Computed values

Q: What does DFT-HSE06 give for Rh substituting for Fe in L12 Ni3Fe (Pm-3m) (1 in 8)?
A: The DOS within ~0.4 eV of EF is 0.239 states/eV per atom, the spin polarisation near the Fermi level is -9.58 %, the total spin moment per cell is 45.68 Bohr magnetons and the largest atomic spin magnetic moment is 3.517 Bohr magnetons.

Q: What does DFT-r2SCAN give for intermetallic Cr₃Co (Pm3̄n)?
A: The DOS within ~0.4 eV of EF is 0.921 states/eV per atom, the spin polarisation near the Fermi level is 4.73 % and the largest atomic spin magnetic moment is 1.420 Bohr magnetons.

Q: What does DFT (LDA) give for Ag2AlGaSe4 (Pc) (remark: doubtful: it includes the strain energy of another functional's geometry)?
A: The alloy formation enthalpy from the Pna21 parent compounds AgAlSe₂ and AgGaSe₂ is 1.433 meV atom⁻¹.

Task: estimate the DFT (LDA) result for a (0001) film of hafnium silicide (HfSi₂) (around 11 angstroms thick, outermost hafnium swapped out for niobium).
Answer: work function φ 4.36 eV

Task: estimate the DFT-HSE06 result for the point defect Sb_{Sn} in intermetallic Ta₃Sn (Pm3̄n) (site fraction 1/16).
Answer: DOS within ~0.4 eV of EF 0.743 states/eV per atom

Q: What does DFT-HSE06 give for the point defect Sn_{As} (next to 3 Hf and 3 Ta) in Ta₃HfC₂As₂ (P3m1) (site fraction 1/8)?
A: The substitutional energy is 2.07 eV.

Q: What does vdW-DF3-opt2 give for intermetallic SrPdIn(001) (Pnma) (16.9 Å thick film) (remark: doubtful: it includes the strain energy of another functional's geometry)?
A: The surface energy γ is 0.95 J/m^2.

Q: What does DFT-PBEsol give for the point defect O_{N} (site 2 of 2) in WTa₂CN₂ (P1) (site fraction 1/12) (remark: doubtful: it relaxed to a cell whose proportions differ from the given one's by over 8%)?
A: The substitutional energy is -0.63 eV.

Q: What does DFT (LDA) give for the point defect Kᵢ⁰ in Na₂K₂SSe (P4mm) (24-atom cell, μi = μi(pure element)) (remark: doubtful: it includes the strain energy of another functional's geometry)?
A: The formation enthalpy is 1.20 eV.

Task: estimate the r2SCAN+rVV10 result for intermetallic CrPt₅ (P4/mmm) (remark: doubtful: it includes the strain energy of another functional's geometry).
Answer: formation energy per atom -0.14 eV/atom

Task: estimate the DFT-HSE06 result for the (11-20) surface of MgPbSSe (P-6m2) (8.0 Å film).
Answer: mean nearest-neighbour (NN) spacing 2.638 angstrom, film thickness t from the outermost nuclear positions 6.680 angstrom and shortest interatomic contact 2.508 angstrom

Q: What does PET-MAD-S 1.6 (machine-learned potential) give for the point defect V_{S}⁰ (next to 4 Pb and 2 Sn) in lead cadmium tin sulfide (PbCdSn₂S₄) (Pm) (32-atom cell, μi = μi(pure element)) (remark: doubtful: it includes the strain energy of another functional's geometry)?
A: The formation enthalpy is 2.24 eV.

Q: What does DFT-PBEsol give for a (010) slab of potassium titanium oxide (K₂Ti₂O₅) (C2/m) (7.5 Å thick film)?
A: The E_vac − E_VBM is 5.49 eV.

Task: estimate the r2SCAN+D3(BJ)-ATM result for intermetallic Ca₅AuZn₄(110) (P4/mmm) (10.2 Å thick film).
Answer: surface energy γ 0.84 J/m^2

Task: estimate the DFT-PBEsol result for intermetallic TiBi₄(100) (P4/mcc) (13.9 Å thick film) (remark: doubtful).
Answer: DOS within ~0.2 eV of EF 0.945 states/eV per atom

Task: estimate the DFT-HSE06 result for a neutral Ge-on-Sn antisite in Hf2SnGeO8 (Cmm2) (48-atom cell).
Answer: computed widest DOS gap near the Fermi level EF 4.208 eV and computed gap between the highest occupied and lowest unoccupied levels 4.208 eV

Task: estimate the r2SCAN+D3(BJ) result for NbGeAs(100) (P4/nmm) (10.7 Å thick film).
Answer: work function φ 4.44 eV

Q: What does DFT-HSE06 give for a (100) film of intermetallic Ir₂CoZn (around 9 angstroms thick, outermost cobalt swapped out for manganese)?
A: The DOS within ~0.2 eV of EF is 0.435 states/eV per atom, the spin polarisation near the Fermi level is 9.37 % and the largest atomic spin magnetic moment is 4.250 Bohr magnetons.

Task: estimate the DFT-PBEsol result for the point defect Rh_{Zn}⁰ in intermetallic MgRh₄ZnGa₂ (P4/mmm) (32-atom cell, μi = μi(pure element)).
Answer: formation enthalpy 1.78 eV

Q: What does DFT-HSE06 give for molybdenum tungsten oxide (Mo₃WO₆) (R3) (remark: doubtful: it includes the strain energy of another functional's geometry)?
A: The alloy formation enthalpy from the R3̄c parent compounds Mo₂O₃ and W₂O₃ is -8.880 meV atom⁻¹.

Task: estimate the TM result for LaIrAl (P-62m).
Answer: DOS within ~0.2 eV of EF 0.737 states/eV per atom

Q: What does r2SCAN+D3(BJ) give for the point defect Sn_{Ta} in 2H-TaSe₂ (P6₃/mmc) (site fraction 1/8) (remark: doubtful: the cell's symmetry or starting geometry may have kept it from a lower structure)?
A: The substitutional energy is 3.39 eV.

Q: What does MACE-MPA-0 (machine-learned potential) give for LaCu2O4 (I41/a)?
A: The formation energy per atom is -1.80 eV/atom.

Q: What does DFT-PBEsol give for the (11-20) surface of KInH (R-3m) (5.1 Å film)?
A: The surface energy γ is 0.36 J/m^2.